Simulation summary

- barium tetrafluoridobromate(III) (#82), Cl_F (site 2 of 4), substituted fraction x = 1/32: PBEsol calculated largest gap near E_F 2.995 eV, calculated energy separation between the highest filled and lowest empty states 2.995 eV
- As2SSe2 (#166), neutral As_S, 35-site supercell: r²SCAN+D3(BJ) (remark: doubtful: the cells may differ in a second way, such as a distortion that only some of them made, so their differences needn't come from the stated change) calculated largest gap near E_F 0.770 eV [experiment: undoped As2SSe2 (amorphous): optical gap 1.94 eV]
- chalcopyrite silver aluminium telluride: HSE06 calculated largest gap near E_F 2.135 eV, calculated energy separation between the highest filled and lowest empty states 2.135 eV [experiment: band gap 2.27 eV]
- CoTcCl6 (#162): TPSSh calculated largest gap near E_F 1.868 eV, calculated energy separation between the highest filled and lowest empty states 1.868 eV, largest on-site spin moment 2.529 μ_B